DFT results

crystal; symmetry; case; functional; electronic density of states near the Fermi level (within about 0.2 eV) [states/eV per atom]
Ba2GeSnZn2; No. 187; -1.5% uniaxial strain along [0001]; TASK; 0.128
Al8Hf; No. 139; -; r2SCAN; 0.430